Computed values

hybrid DFT (HSE06) predicts that the (11-20) surface of BaMoF6 (R-3m) (film 7.5 angstroms in thickness) has a magnetic moment per atom of 0.25 Bohr magnetons per atom.
r²SCAN+rVV10 predicts that Pb substituting for Bi in Pd3Bi2MnO8 (P-1) (1 in 4) (remark: doubtful: it includes the strain energy of another functional's geometry) has a substitution energy E_sub of -0.16 eV.
DFT-PBEsol predicts that a (0001) film of Sc4Co2Au (thickness: approx. 14 Å, indexing: ordered cell, substitution: Ti for outermost Sc) (remark: doubtful) has a WF of 3.16 eV.
MACE-MPA-0 (machine-learned potential) gives Ta2RuNiSi2 (R3m) a C44 of 66.37 GPa, a Voigt-Reuss-Hill Poisson ratio ν_VRH of 0.367, an aggregate compressional wave velocity VP of 5.607 km s⁻¹, a S-wave velocity of the polycrystalline material of 2.571 km s⁻¹ and an elastic Debye temperature θD of 340.5 K.
TM predicts that a sheet of TiVSn2S8 (P2/m) (2L) has a magnetic moment per atom of 0.08 Bohr magnetons per atom.
hybrid DFT (HSE06) gives Sb substituting for Sn (site 4 of 5) in Sn5Ge3O8 (Pmm2) (1 in 10) (remark: doubtful: it includes the strain energy of another functional's geometry) a substitution energy E_sub of 1.52 eV.
DFT (r2SCAN) predicts that BaNiSi (P4/nmm) has a formation energy per atom of -0.52 eV atom⁻¹.
DFT-PBEsol gives Cd substituting for Na (site 1 of 2) in Na2MgSnSe4 (I-4) (1 in 8) a computed largest Eg near the Fermi energy of 1.486 eV and a computed HOMO-LUMO gap of 0.000 eV.
DFT (r2SCAN) gives the (010) surface of Rb2CdZn2S4 (C2/m) (film 3.9 angstroms in thickness) a specific surface energy of 0.35 J/m².
hybrid DFT (HSE06) predicts that ordered OsSi0.25Ge0.75 (R3) has a mean atomic volume of 14.3 Å³/atom.
DFT-PBEsol predicts that the (010) surface of TiPt (Pnma) (film 8.9 angstroms in thickness) has a density of states N(E) averaged over approximately EF ± 0.2 eV of 1.296 states/eV per atom.
DFT-PBEsol gives the (110) surface of Nb2MoCo (P4/mmm) (8.9 Å film) a WF of 4.58 eV.
hybrid DFT (HSE06) predicts that the (001) surface of BaLa2SnO6 (P2_1/c) (film 13.1 angstroms in thickness) has a computed bandgap of 3.69 eV.
DFT-PBEsol predicts that a Sb atom occupying a Te lattice site (Sb_Te) (next to 2 In, 1 La and 3 Sr) in Sr2LaInTe4 (P2/m) (1 out of 16) has a substitution energy E_sub of 1.49 eV.
HSE06+D3(BJ) gives Hf3Ti2Se10 (P-3m1) a computed largest Eg near the Fermi energy of 0.568 eV and a computed HOMO-LUMO gap of 0.568 eV.
PBEsol+DMFT gives Zr3VN4 (Pm-3m) (remark: not the ground state) a computed bandgap of 0.00 eV.